Relaxed structures from a DFT study of these cases:
- C on O's site with added H near the interface of amorphous Al2O3 on amorphous InGaZnO4
- C on O's site near the interface of amorphous Al2O3 on amorphous InGaZnO4

They can include metastable forms and reference structures, such as a clean host or a free molecule. Learned potentials proposed many of the starting structures, and made any amorphous part.

A periodic cell (Al52CGa20In20O157Zn20, charge -2), relaxed in r2SCAN:
270
Lattice="11 0 0 0 11 0 0 0 25.6374" pbc="T T T"
C 5.391 6.819 0.082
O 0.282 9.913 0.217
Ga 8.326 3.742 0.286
O 7.573 9.435 0.259
In 2.558 3.897 0.563
Zn 3.606 0.5 0.695
Zn 7.087 0.267 0.779
O 8.935 5.351 1.019
In 3.512 7.433 1.095
O 1.374 7.696 1.109
In 9.426 9.072 1.073
O 5.897 3.282 1.159
Ga 5.513 5.209 1.202
In 10.931 6.12 1.172
O 9.075 2.673 1.594
O 3.317 9.796 1.602
O 0.388 0.951 1.725
O 3.107 2.145 1.656
Zn 10.974 2.866 1.668
O 3.694 5.179 1.748
Zn 1.452 9.632 1.853
O 0.856 4.465 2.194
O 5.792 0.317 2.314
O 8.739 10.653 2.384
O 9.621 7.525 2.527
Ga 5.746 2.144 2.561
O 6.353 5.628 2.878
Zn 8.389 5.813 2.898
Ga 10.323 0.303 3.074
O 4.305 7.704 3.08
Ga 2.814 2.026 3.459
Zn 8.832 2.9 3.511
O 0.342 9.72 3.473
In 4.235 9.883 3.499
O 1.036 6.73 3.681
O 7.129 2.122 3.788
O 4.558 2.708 3.887
Zn 4.869 4.742 3.951
Ga 1.305 4.885 3.986
Ga 10.694 7.961 3.989
In 7.335 10.965 4.138
O 2.868 0.364 4.179
O 9.314 4.601 4.202
O 1.578 3.015 4.333
Zn 2.858 7.135 4.275
In 6.021 7.347 4.347
O 10.067 1.491 4.447
O 5.997 9.421 4.46
O 3.136 5.226 4.665
O 7.928 6.941 5.018
Zn 1.548 10.183 5.037
O 2.931 8.848 5.125
O 8.752 10.079 5.428
Ga 5.671 2.488 5.504
O 6.117 4.293 5.496
Zn 0.111 2.964 5.668
O 10.65 8.149 5.787
O 6.524 0.939 5.925
O 0.781 4.923 5.904
In 8.268 5.02 5.941
O 5.026 6.862 6.154
In 9.748 0.563 6.458
In 2.741 4.138 6.482
O 4.1 2.406 6.605
In 8.64 8.274 6.601
O 0.811 10.777 6.741
Zn 0.247 6.549 6.778
O 9.695 2.654 7.009
In 3.832 8.322 6.958
Zn 2.701 0.963 7.086
O 1.467 2.561 7.189
Zn 5.641 5.417 7.349
O 4.104 10.435 7.336
O 9.366 6.33 7.406
O 1.718 7.692 7.636
In 6.297 10.861 7.662
O 7.388 4.436 7.762
O 6.998 8.867 7.804
Ga 0.781 9.31 7.899
O 8.391 0.436 8.108
O 3.999 4.561 8.124
In 8.052 2.565 8.476
O 6.035 1.88 8.635
Ga 4.376 2.723 8.56
O 10.084 9.057 8.642
In 0.204 3.081 8.803
Zn 8.464 5.539 9.012
O 3.261 1.216 9.133
O 4.163 8.353 9.074
Ga 3.821 10.256 9.245
O 5.953 6.136 9.257
O 1.907 9.798 9.366
O 9.38 3.833 9.631
Zn 2.241 7.643 9.605
O 10.847 1.196 9.661
In 6.297 8.179 9.657
O 5.601 10.435 9.917
O 1.711 3.89 9.995
In 9.283 10.888 9.952
Zn 1.563 0.556 10.113
Ga 9.981 7.897 10.152
Ga 4.676 5.278 10.251
O 8.314 7.066 10.26
O 4.566 3.398 10.403
O 0.502 6.945 10.419
Zn 6.061 1.343 10.565
O 8.015 1.497 10.591
O 3.201 6.396 10.755
Ga 2.89 2.979 11.173
O 9.788 9.368 11.329
In 9.194 2.839 11.637
In 1.267 5.339 11.576
O 2.174 1.387 11.719
O 3.383 9.329 11.824
Zn 7.519 6.236 11.943
O 5.439 5.902 11.982
Ga 4.234 7.484 11.966
O 5.898 8.467 11.992
O 10.95 3.71 12.158
O 5.204 1.228 12.277
Zn 5.054 10.317 12.251
O 8.138 4.5 12.42
O 2.847 4.202 12.531
O 10.134 1.143 12.825
Ga 0.962 1.286 13.076
Ga 9.807 8.891 13.102
O 8.317 7.7 13.246
Ga 2.304 9.11 13.314
Zn 4.38 4.872 13.379
O 0.574 8.251 13.445
O 3.277 7.33 13.513
Ga 5.933 2.023 13.714
O 0.662 5.559 13.693
Ga 6.707 8.429 13.759
O 7.78 2.175 13.865
Al 0.011 3.969 13.898
O 1.532 10.75 13.919
O 5.876 3.835 14.047
Al 7.774 4.032 14.074
O 6.303 10.186 14.068
O 1.012 2.598 14.353
O 9.507 9.9 14.596
Al 0.693 6.956 14.662
In 9.32 1.03 14.795
O 9.5 3.86 14.854
O 7.486 5.543 15.064
O 3.123 9.219 15.111
O 5.755 7.589 15.229
O 4.146 5.679 15.347
Al 3.677 7.495 15.315
O 5.336 1.427 15.407
O 10.247 7.209 15.623
Al 1.955 10.428 15.642
Al 6.223 10.911 15.665
Al 5.842 5.654 15.821
O 2.008 6.764 15.78
O 3.085 3.382 15.858
Al 8.685 6.456 16.036
Al 1.406 2.518 16.109
Al 2.509 5.042 16.111
Al 9.848 8.947 16.058
O 7.862 0.267 16.248
O 2.245 0.985 16.314
O 10.548 1.863 16.444
Al 4.612 2.739 16.422
O 0.724 4.253 16.404
O 8.213 8.201 16.367
O 0.482 9.654 16.378
Al 9.864 3.566 16.681
O 5.755 4.077 16.798
O 5.56 9.742 16.797
Al 6.527 8.19 16.917
O 8.092 2.795 17.227
O 8.949 5.131 17.214
O 3.996 7.667 17.297
O 6.651 6.364 17.379
Al 7.301 4.311 17.622
O 2.748 10.155 17.713
Al 7.933 1.144 17.776
Al 4.216 9.312 17.841
O 4.299 1.909 17.936
O 2.628 5.208 17.882
O 1.552 2.521 18.115
Al 0.998 9.563 18.082
Al 2.643 1.03 18.152
Al 2.766 6.878 18.328
O 10.303 3.47 18.538
Al 1.16 4.308 18.494
O 6.511 0.545 18.65
O 1.391 7.932 18.559
O 10.199 9.068 18.558
Al 10.915 1.78 18.72
O 6.77 8.493 18.701
O 9.352 0.803 18.768
O 0.883 0.163 18.869
O 0.128 5.729 18.871
Al 7.224 6.778 19.134
Al 9.478 5.017 19.227
O 7.482 4.717 19.339
Al 10.711 7.412 19.273
O 8.956 6.81 19.354
Al 5.13 1.516 19.467
O 4.575 9.349 19.632
Al 9.515 10.285 19.657
Al 6.414 9.961 19.774
O 3.332 0.883 19.905
O 3.466 6.761 19.948
O 1.915 4.244 20.303
O 5.951 6.386 20.323
O 0.477 1.879 20.498
O 5.953 2.823 20.46
O 8.02 10.177 20.502
Al 1.031 0.156 20.743
Al 4.861 7.766 20.719
Al 6.175 4.637 20.778
O 5.582 0.355 20.863
O 2.145 9.7 20.899
O 9.789 4.676 20.957
Al 2.957 5.481 21.047
O 0.13 7.442 20.996
Al 3.805 10.494 20.951
O 10.486 10.341 21.082
Al 1.354 3.011 21.449
O 6.231 8.771 21.422
O 4.403 4.667 21.745
Al 6.601 1.664 21.812
Al 0.083 5.744 21.814
Al 1.68 8.126 21.805
O 3.709 8.083 22.077
Al 7.599 9.619 22.128
O 8.245 2.365 22.245
O 1.839 6.263 22.164
O 7.191 4.921 22.268
Al 8.866 4.201 22.405
O 1.057 0.411 22.546
O 2.728 2.441 22.497
O 0.524 3.989 22.631
O 3.904 10.909 22.759
Al 10.622 10.234 22.873
O 7.017 0.122 22.968
Al 4.146 3.381 22.957
O 9.063 9.089 22.98
O 5.582 2.353 23.11
O 9.811 5.92 23.087
Al 2.51 0.838 23.32
O 0.713 8.809 23.253
Al 9.324 7.467 23.726
Al 4.151 8.002 23.746
Al 6.664 5.69 23.795
Al 5.396 10.898 23.753
Al 8.735 1.712 23.857
O 7.612 7.165 24.091
O 10.036 0.528 24.151
O 9.387 3.499 24.162
O 5.067 6.473 24.159
O 5.446 9.17 24.177
Al 0.156 3.922 24.323
O 4.101 3.551 24.713
O 2.761 8.16 24.722
O 6.842 4.307 24.841
O 2.183 0.536 24.976
Al 5.8 2.67 24.996
Al 1.014 8.403 25.009
O 5.208 0.855 25.227
O 7.559 1.842 25.186
O 1.027 5.144 25.221
O 10.258 7.661 25.22
Al 6.605 8.219 25.154
O 0.627 2.571 25.35
Al 0.476 0.74 25.507

A periodic cell (Al52CGa20In20O157Zn20, charge -1, net moment 1 μB), relaxed in r2SCAN:
270
Lattice="11 0 0 0 11 0 0 0 25.6374" pbc="T T T"
Ga 8.423 3.754 0.338
O 7.665 9.452 0.282
O 0.3 9.943 0.29
In 2.614 3.927 0.579
Zn 3.634 0.491 0.721
Zn 7.3 0.27 0.953
O 9.053 5.328 1.072
In 3.57 7.519 1.102
O 1.43 7.728 1.088
In 9.487 9.042 1.127
O 5.918 3.22 1.195
Ga 5.563 5.136 1.226
In 0.027 6.131 1.157
O 9.116 2.625 1.609
O 3.348 9.778 1.604
O 3.138 2.15 1.651
Zn 0.014 2.902 1.703
O 0.445 0.988 1.789
O 3.753 5.221 1.772
Zn 1.489 9.63 1.913
O 0.94 4.485 2.178
O 5.798 0.284 2.288
O 8.77 10.659 2.416
O 9.687 7.507 2.549
Ga 5.752 2.095 2.596
O 6.417 5.61 2.866
Zn 8.454 5.818 2.93
Ga 10.359 0.316 3.115
O 4.373 7.715 3.074
Ga 2.827 2.028 3.455
Zn 8.839 2.886 3.533
O 0.361 9.723 3.5
In 4.298 9.89 3.504
O 1.105 6.746 3.67
O 7.157 2.071 3.793
O 4.574 2.697 3.908
Zn 4.919 4.738 3.963
Ga 1.361 4.898 3.985
Ga 10.75 7.949 4.022
O 2.892 0.353 4.139
O 9.352 4.574 4.223
In 7.383 10.962 4.23
O 1.579 3.017 4.307
Zn 2.933 7.133 4.287
In 6.078 7.348 4.353
O 10.073 1.491 4.486
O 6.045 9.421 4.489
O 3.18 5.217 4.671
O 7.98 6.938 5.034
Zn 1.602 10.184 5.046
O 2.987 8.853 5.125
Ga 5.664 2.487 5.542
O 6.15 4.28 5.5
O 8.805 10.086 5.492
Zn 0.104 2.988 5.646
O 10.69 8.144 5.813
O 0.807 4.934 5.889
O 6.528 0.95 5.971
In 8.3 5.011 5.962
O 5.054 6.863 6.149
In 9.788 0.581 6.524
In 2.75 4.147 6.495
O 4.093 2.415 6.625
In 8.675 8.281 6.653
O 0.851 10.782 6.74
Zn 0.274 6.537 6.798
O 9.689 2.685 7.017
In 3.874 8.328 6.974
Zn 2.693 0.965 7.1
O 1.459 2.572 7.168
Zn 5.654 5.424 7.356
O 9.394 6.321 7.424
O 4.119 10.436 7.357
O 1.756 7.68 7.623
In 6.293 10.881 7.718
O 7.392 4.45 7.775
O 7.003 8.884 7.836
Ga 0.793 9.288 7.864
O 8.385 0.457 8.14
O 4.002 4.572 8.145
In 8.039 2.583 8.498
Ga 4.355 2.725 8.584
O 10.08 9.044 8.572
O 6.021 1.907 8.666
In 0.195 3.095 8.772
Zn 8.466 5.546 9.023
O 3.236 1.218 9.12
O 4.172 8.362 9.102
O 5.936 6.141 9.26
Ga 3.81 10.259 9.266
O 1.897 9.78 9.353
O 10.828 1.194 9.592
O 9.397 3.858 9.639
Zn 2.218 7.633 9.596
In 6.294 8.18 9.677
O 1.681 3.887 9.994
O 5.57 10.488 9.97
In 9.249 10.942 10
Zn 1.532 0.547 10.063
Ga 9.963 7.902 10.086
Ga 4.628 5.284 10.213
O 8.294 7.081 10.243
O 4.515 3.404 10.427
O 0.464 6.927 10.37
Zn 6.029 1.413 10.621
O 7.987 1.562 10.599
O 3.159 6.389 10.751
Ga 2.837 2.969 11.192
O 9.772 9.369 11.266
In 9.22 2.886 11.625
In 1.18 5.318 11.563
O 2.143 1.347 11.681
O 3.356 9.345 11.833
Zn 7.483 6.249 11.924
Ga 4.197 7.512 11.928
O 5.4 5.914 11.962
O 5.866 8.481 11.953
O 10.993 3.627 12.242
O 5.13 1.305 12.326
Zn 5.018 10.367 12.251
O 8.098 4.508 12.382
O 2.758 4.173 12.566
O 10.066 1.094 12.737
Ga 0.901 1.226 13.005
Ga 9.764 8.891 13.034
O 8.266 7.715 13.203
Zn 4.271 4.956 13.311
Ga 2.265 9.095 13.311
O 0.523 8.258 13.413
O 3.255 7.313 13.487
O 0.545 5.594 13.608
Ga 6.65 8.429 13.727
Ga 5.824 2.117 13.774
O 7.664 2.201 13.834
O 1.478 10.717 13.91
Al 0.114 3.945 14.026
Al 7.815 4.025 14.037
O 6.239 10.186 14.047
O 5.816 3.975 14.143
O 0.998 2.433 14.344
O 9.45 9.949 14.489
Al 0.615 6.954 14.624
In 9.284 1.103 14.714
O 9.477 3.706 14.795
O 7.525 5.492 15.064
O 3.047 9.183 15.13
O 5.705 7.53 15.162
O 4.054 5.637 15.344
Al 3.625 7.452 15.296
O 5.299 1.438 15.461
Al 5.785 5.383 15.581
O 10.161 7.234 15.568
Al 1.869 10.4 15.638
Al 6.207 10.909 15.645
O 1.934 6.746 15.738
O 3.058 3.348 15.923
Al 9.758 8.974 15.915
O 0.663 4.236 15.99
Al 1.403 2.47 16.092
Al 2.402 5.008 16.08
Al 8.606 6.501 16.072
O 7.865 0.312 16.176
O 2.238 0.935 16.347
O 8.137 8.264 16.313
O 0.363 9.649 16.378
O 10.542 1.871 16.524
Al 4.545 2.68 16.527
Al 9.881 3.61 16.624
O 5.71 4.018 16.843
Al 6.436 8.123 16.841
O 5.508 9.727 16.758
O 8.117 2.869 17.201
O 9.03 5.173 17.189
O 6.733 6.313 17.312
O 3.935 7.628 17.267
Al 7.304 4.399 17.561
Al 7.997 1.196 17.689
Al 4.135 9.291 17.768
O 2.637 10.088 17.75
O 2.377 5.199 17.859
O 4.247 1.828 18.07
O 1.553 2.554 18.072
Al 0.879 9.523 18.084
Al 2.547 0.982 18.2
Al 2.683 6.854 18.297
O 10.402 3.599 18.471
O 1.261 7.852 18.54
O 6.591 0.568 18.563
Al 10.879 1.825 18.615
O 6.71 8.455 18.633
O 10.181 9.114 18.743
O 0.764 0.172 18.792
O 9.315 0.905 18.8
Al 1.222 4.227 18.831
Al 7.23 6.772 19.079
O 7.484 4.746 19.297
Al 9.45 4.986 19.265
O 8.98 6.783 19.281
Al 5.383 1.6 19.391
Al 10.657 7.461 19.417
O 0.235 5.668 19.515
O 4.505 9.371 19.55
Al 6.378 9.945 19.671
Al 9.551 10.423 19.729
O 3.487 6.699 19.863
O 2.9 0.81 20.044
O 5.995 6.411 20.317
O 0.449 1.977 20.394
O 2.155 4.086 20.395
O 7.999 10.187 20.443
O 6.066 2.862 20.471
Al 1.156 0.262 20.612
Al 4.827 7.754 20.634
O 5.466 0.416 20.728
Al 6.232 4.688 20.801
O 2.068 9.622 20.928
Al 3.738 10.482 20.9
O 9.615 4.561 20.968
Al 3.005 5.5 21.075
O 10.896 7.587 21.168
O 10.488 10.536 21.186
O 6.141 8.841 21.285
Al 1.436 2.871 21.516
Al 0.012 5.685 21.598
Al 6.617 1.692 21.845
O 4.482 4.746 21.796
Al 1.528 8.142 21.832
O 1.74 6.288 22.02
Al 7.495 9.636 22.013
O 3.749 7.958 22.052
O 8.267 2.333 22.328
O 7.197 4.909 22.33
O 1.232 0.683 22.428
Al 8.867 4.146 22.474
O 2.853 2.52 22.613
O 0.52 3.919 22.573
O 3.922 10.849 22.727
O 6.934 0.118 22.858
Al 10.93 10.56 22.874
Al 4.24 3.477 23.018
O 5.631 2.402 23.128
O 9.848 5.804 23.053
O 8.45 8.817 23.231
O 0.696 9.001 23.294
Al 2.659 0.909 23.359
Al 4.192 8.002 23.71
Al 5.388 10.878 23.733
Al 9.342 7.284 23.764
Al 8.796 1.724 23.928
Al 6.685 5.561 23.892
O 5.567 9.118 24.085
O 10.139 0.563 24.151
O 9.44 3.469 24.232
O 5.118 6.456 24.187
Al 0.228 3.925 24.288
O 7.716 6.858 24.433
Al 7.139 8.514 24.603
O 2.795 8.22 24.67
O 4.207 3.637 24.77
O 6.925 4.183 24.898
O 2.194 0.488 24.959
Al 5.846 2.601 25.038
Al 1.048 8.482 25.02
O 5.12 0.862 25.15
O 7.582 1.703 25.209
O 1.103 5.149 25.186
O 10.337 7.66 25.173
O 0.69 2.588 25.373
Al 0.548 0.772 25.595
C 5.261 6.654 25.622

A periodic cell (Al52CGa20In20O157Zn20), relaxed in r2SCAN:
270
Lattice="11 0 0 0 11 0 0 0 25.6374" pbc="T T T"
C 5.376 6.82 0.091
Ga 8.329 3.722 0.286
O 7.551 9.426 0.297
O 0.259 9.909 0.257
In 2.572 3.892 0.581
Zn 6.977 0.244 0.711
Zn 3.579 0.487 0.674
O 8.946 5.329 1.035
In 3.509 7.439 1.091
O 1.374 7.692 1.123
In 9.409 9.068 1.086
O 5.914 3.269 1.179
Ga 5.532 5.203 1.196
In 10.932 6.115 1.156
O 9.075 2.659 1.613
O 3.317 9.796 1.62
O 3.104 2.125 1.66
Zn 10.974 2.866 1.661
O 0.396 0.951 1.751
O 3.728 5.139 1.804
Zn 1.452 9.629 1.858
O 0.845 4.463 2.218
O 5.803 0.297 2.339
O 9.623 7.511 2.539
O 8.77 10.601 2.467
Ga 5.768 2.124 2.57
O 6.369 5.633 2.889
Zn 8.398 5.785 2.893
Ga 10.345 0.295 3.1
O 4.317 7.699 3.085
Ga 2.827 2.003 3.459
Zn 8.834 2.882 3.516
O 0.364 9.708 3.497
In 4.254 9.876 3.501
O 1.042 6.72 3.712
O 7.138 2.097 3.816
O 4.571 2.685 3.891
Zn 4.843 4.719 3.897
Ga 1.314 4.874 3.995
Ga 10.703 7.954 3.988
O 2.889 0.352 4.205
O 9.287 4.58 4.232
In 7.355 10.941 4.155
Zn 2.868 7.124 4.265
In 6.021 7.33 4.348
O 1.614 3.003 4.358
O 10.081 1.47 4.49
O 6.007 9.408 4.479
O 3.139 5.218 4.677
Zn 1.567 10.166 5.04
O 7.916 6.944 5.052
O 2.941 8.83 5.129
Ga 5.691 2.47 5.502
O 6.107 4.285 5.491
O 8.745 10.074 5.494
Zn 0.113 2.93 5.666
O 10.636 8.123 5.787
O 0.779 4.886 5.914
In 8.231 5.021 5.946
O 6.565 0.936 5.957
O 5.034 6.848 6.157
In 2.748 4.07 6.443
In 9.751 0.543 6.511
O 4.122 2.362 6.603
In 8.653 8.257 6.632
O 0.801 10.741 6.73
Zn 0.245 6.522 6.753
O 9.709 2.618 7.039
In 3.833 8.296 6.953
Zn 2.733 0.931 7.081
O 1.475 2.514 7.185
O 4.116 10.398 7.317
Zn 5.617 5.384 7.35
O 9.367 6.3 7.407
O 1.713 7.67 7.615
In 6.317 10.834 7.671
O 7.392 4.41 7.766
O 7.006 8.83 7.811
Ga 0.779 9.284 7.891
O 3.974 4.525 8.085
O 8.401 0.408 8.16
In 8.054 2.548 8.508
Ga 4.38 2.707 8.567
O 10.078 9.031 8.607
O 6.044 1.876 8.656
In 0.206 3.046 8.797
Zn 8.472 5.509 9.021
O 3.295 1.164 9.114
O 4.161 8.322 9.061
O 5.921 6.106 9.248
Ga 3.841 10.218 9.232
O 1.915 9.758 9.343
O 10.904 1.11 9.528
O 9.398 3.811 9.643
Zn 2.217 7.603 9.588
In 6.276 8.144 9.654
O 5.657 10.392 9.829
O 1.666 3.888 9.998
In 9.315 10.932 10.018
Zn 1.608 0.523 10.09
Ga 9.953 7.889 10.122
O 8.284 7.064 10.225
Ga 4.654 5.274 10.28
O 4.517 3.403 10.393
O 0.456 6.916 10.374
Zn 6.074 1.275 10.56
O 8.026 1.515 10.592
O 3.172 6.392 10.748
Ga 2.854 2.998 11.189
O 9.734 9.356 11.293
In 1.182 5.316 11.589
O 2.159 1.385 11.681
In 9.172 2.851 11.713
O 3.38 9.346 11.796
Ga 4.212 7.487 11.95
O 5.413 5.909 11.979
Zn 7.498 6.268 11.954
O 5.889 8.465 11.953
O 5.191 1.211 12.243
O 10.947 3.66 12.251
O 8.106 4.532 12.392
Zn 5.005 10.31 12.355
O 2.811 4.222 12.536
O 10.096 1.047 12.731
Ga 0.917 1.255 13.013
Ga 9.789 8.929 13.093
O 8.299 7.734 13.212
Ga 2.287 9.111 13.293
Zn 4.347 4.881 13.398
O 0.543 8.272 13.397
O 3.254 7.35 13.489
O 0.574 5.606 13.63
Ga 5.917 2.029 13.678
O 7.772 2.175 13.753
Ga 6.689 8.428 13.755
O 1.526 10.742 13.88
O 5.862 3.835 14.017
Al 0.059 3.983 14.043
Al 7.746 4.05 14.048
O 6.254 10.182 14.052
O 0.976 2.491 14.325
Al 0.652 6.981 14.63
O 9.487 9.93 14.586
In 9.309 1.066 14.763
O 9.435 3.79 14.831
O 7.47 5.568 15.033
O 3.119 9.232 15.086
O 5.737 7.599 15.212
O 4.125 5.691 15.326
Al 3.648 7.505 15.304
O 5.319 1.442 15.371
O 10.216 7.237 15.601
Al 1.945 10.439 15.613
O 1.978 6.776 15.731
Al 6.192 10.924 15.654
O 3.073 3.394 15.82
Al 5.826 5.678 15.808
Al 8.656 6.485 16.029
Al 1.407 2.513 16.067
O 0.669 4.26 16.066
Al 2.452 5.044 16.065
Al 9.832 8.974 16.054
O 7.833 0.308 16.21
O 2.247 0.988 16.298
O 8.189 8.236 16.346
Al 4.6 2.758 16.398
O 0.475 9.666 16.353
O 10.538 1.867 16.466
Al 9.832 3.573 16.655
O 5.747 4.096 16.772
O 5.539 9.749 16.787
Al 6.514 8.209 16.913
O 8.083 2.814 17.23
O 8.945 5.148 17.187
O 3.965 7.661 17.283
O 6.652 6.38 17.359
Al 7.289 4.331 17.609
O 2.738 10.162 17.704
Al 7.912 1.157 17.758
O 2.525 5.206 17.839
Al 4.196 9.307 17.834
O 4.293 1.932 17.917
Al 2.637 1.048 18.128
O 1.547 2.573 18.055
Al 0.99 9.578 18.059
Al 2.733 6.87 18.318
O 10.33 3.511 18.496
O 10.187 9.089 18.537
O 6.494 0.555 18.638
Al 10.897 1.788 18.641
O 1.373 7.944 18.551
O 9.332 0.818 18.748
Al 1.182 4.295 18.651
O 6.749 8.501 18.695
O 0.877 0.19 18.832
O 0.143 5.734 18.932
Al 7.216 6.789 19.128
Al 9.47 5.035 19.218
O 7.477 4.737 19.327
O 8.953 6.825 19.326
Al 10.703 7.435 19.274
Al 5.119 1.535 19.454
O 4.556 9.355 19.627
Al 9.496 10.303 19.639
Al 6.396 9.975 19.767
O 3.321 0.907 19.887
O 3.454 6.741 19.931
O 1.951 4.224 20.347
O 5.945 6.395 20.322
O 0.478 1.913 20.445
O 5.944 2.84 20.463
O 8.005 10.183 20.49
Al 1.012 0.185 20.71
Al 4.847 7.773 20.708
Al 6.176 4.65 20.78
O 5.567 0.372 20.857
O 2.127 9.726 20.896
Al 3.789 10.516 20.931
O 9.771 4.689 20.953
O 0.1 7.477 21.005
Al 2.962 5.5 21.083
O 10.471 10.365 21.063
O 6.209 8.784 21.425
Al 1.34 2.989 21.478
Al 6.593 1.676 21.806
O 4.405 4.685 21.781
Al 0.055 5.766 21.806
Al 1.657 8.149 21.8
O 3.685 8.066 22.069
Al 7.59 9.623 22.115
O 1.805 6.275 22.161
O 8.241 2.372 22.253
O 7.188 4.922 22.277
Al 8.867 4.201 22.407
O 1.026 0.463 22.519
O 2.721 2.449 22.529
O 0.492 3.981 22.633
O 3.885 10.908 22.752
Al 10.609 10.253 22.853
O 7.013 0.127 22.967
Al 4.144 3.384 22.973
O 9.053 9.096 22.976
O 5.574 2.346 23.123
O 9.799 5.925 23.095
Al 2.487 0.831 23.313
O 0.71 8.846 23.262
Al 9.312 7.476 23.726
Al 4.135 8.01 23.738
Al 5.383 10.903 23.728
Al 6.658 5.693 23.796
Al 8.723 1.704 23.857
O 7.604 7.169 24.109
O 10.028 0.524 24.164
O 9.38 3.494 24.186
O 5.06 6.484 24.179
O 5.431 9.178 24.183
Al 0.156 3.91 24.33
O 4.108 3.549 24.737
O 2.753 8.169 24.731
O 6.831 4.322 24.868
O 2.156 0.503 24.968
Al 5.801 2.675 25.001
Al 1.004 8.419 25.01
O 5.207 0.837 25.236
O 7.549 1.844 25.192
O 1.041 5.123 25.238
O 10.251 7.665 25.228
Al 6.588 8.222 25.156
O 0.627 2.561 25.367
Al 0.456 0.732 25.515
